(101) face of alpha-cristobalite SiO2 carrying 4.9 hydroxyls per square nanometre as single silanols, Cl atom (in C3H7ClSi; bonded to Si; accepting an H bond from O) of the adsorbed product of the step O-Si(nPr)Cl2* + H → O-Si(nPr)Cl* + HCl (earlier: Si(nPr)Cl3 binds at O-H and loses Cl as HCl), θ = 0.61 nm⁻²; r2SCAN on r2SCAN+rVV10 geometries (remark: the product may have lower forms); initial-state Bader charge of Cl (no core hole): -0.75 e; final-state Bader charge of Cl, including the core-hole charge: 0.01 e; change in adsorbate Bader electron population from the ground state to the core-hole state (overestimates electron transfer): 0.12
bare α-Al2O3(0001), Cl atom (bonded to Mo; one of 2 alike) of intact adsorbed MoOCl4, coverage 0.73 per nm²; r2SCAN on r2SCAN+rVV10 geometries (remark: partly dissociated, with a bond stretched by over 18%; a bond of the surface opens; less sure, as electrons probably drifted into a level that the hole pulls down; a charge-transfer final state, so the main line may lie higher); final-state Bader charge of Cl, including the core-hole charge: 0.12 e; change in adsorbate Bader electron population from the ground state to the core-hole state (overestimates electron transfer): 0.42
adsorbate-free Ru(0001), Cl atom (bonded to 3 Ru of the surface) of reacted AlMeCl2 (split into CH3AlCl (on Ru) and Cl (on Ru)), θ = 0.99 nm⁻²; r2SCAN on r2SCAN+rVV10 geometries (remark: other products may be lower); initial-state Bader charge of Cl (no core hole): -0.47 e; final-state Bader charge of Cl, including the core-hole charge: -0.03 e; change in adsorbate Bader electron population from the ground state to the core-hole state (overestimates electron transfer): 0.60
bare TiN(100) surface, Cl atom (bonded to B, and to Ti of the surface; one of 3 alike) of intact adsorbed BCl3, θ = 0.86 nm⁻²; r2SCAN on r2SCAN+rVV10 geometries; initial-state Bader charge of Cl (no core hole): -0.72 e; final-state Bader charge of Cl, including the core-hole charge: -0.06 e; change in adsorbate Bader electron population from the ground state to the core-hole state (overestimates electron transfer): 0.41; range of initial-state Cl 2p3/2 core-level shifts among like atoms (max − min): 0.17 eV